At the PBEsol level, a two-dimensional crystal of Si shows a mean in-plane Young's modulus of the sheet of 70.32 N/m.

According to PET-OMAD-S (machine-learned potential), a two-dimensional crystal of MgO has a mean in-plane Young's modulus of the sheet of 177.9 N/m.

At the PBE level, a sheet of ZnSe shows a mean in-plane Young's modulus of the sheet of 55.47 N/m.

According to r2SCAN, a two-dimensional crystal of PPbSe3 has a mean in-plane Young's modulus of the sheet of 16.11 N/m.

According to PET-MAD-S 1.6 (machine-learned potential), a two-dimensional crystal of SSn (remark: doubtful: it relaxed to a cell whose proportions differ from the given one's by over 8%) has a mean in-plane Young's modulus of the sheet of 21.83 N/m.

At the PBE level, a two-dimensional crystal of MgS2Sn shows a mean in-plane Young's modulus of the sheet of 34.47 N/m.

At the PET-OMAD-S (machine-learned potential) level, a two-dimensional crystal of BrNPb2 shows a mean in-plane Young's modulus of the sheet of 37.70 N/m.

At the GFN1-xTB (tight binding) level, a sheet of ZrSe2 shows a mean in-plane Young's modulus of the sheet of 44.63 N/m.

According to PBEsol, a two-dimensional crystal of CdF2 has a mean in-plane Young's modulus of the sheet of 38.68 N/m.

At the PBEsol level, a two-dimensional crystal of I2Pb shows a mean in-plane Young's modulus of the sheet of 13.35 N/m.

At the PBE level, a two-dimensional crystal of SbScSeTe2 shows a mean in-plane Young's modulus of the sheet of 59.98 N/m.

At the PBE level, a two-dimensional crystal of S2Sn shows a mean in-plane Young's modulus of the sheet of 65.18 N/m.

At the PBEsol level, a two-dimensional crystal of MoS2 shows a mean in-plane Young's modulus of the sheet of 133.1 N/m.

At the LDA level, a two-dimensional crystal of BiSSbTe2 shows a mean in-plane Young's modulus of the sheet of 58.25 N/m.

According to PBE, a sheet of InSbSeTe2 has a mean in-plane Young's modulus of the sheet of 51.19 N/m.

At the r2SCAN level, a two-dimensional crystal of Bi2SnTe4 shows a mean in-plane Young's modulus of the sheet of 76.88 N/m.

At the PBE level, a two-dimensional crystal of SSeSn shows a mean in-plane Young's modulus of the sheet of 60.18 N/m.

According to PBEsol, a two-dimensional crystal of BP has a mean in-plane Young's modulus of the sheet of 136.1 N/m.

At the PBEsol level, a two-dimensional crystal of MoSSe shows a mean in-plane Young's modulus of the sheet of 123.3 N/m.

At the PBE level, a sheet of HfSSe shows a mean in-plane Young's modulus of the sheet of 77.47 N/m.

At the PBEsol level, a two-dimensional crystal of Cl2Pb shows a mean in-plane Young's modulus of the sheet of 15.79 N/m.

According to CHGNet 0.3.0 (machine-learned potential), a two-dimensional crystal of Te2Ti has a mean in-plane Young's modulus of the sheet of 15.08 N/m.

At the PBEsol level, a sheet of BiSbS3 shows a mean in-plane Young's modulus of the sheet of 71.99 N/m.

At the PBE level, a two-dimensional crystal of Bi2Se2Te shows a mean in-plane Young's modulus of the sheet of 53.99 N/m.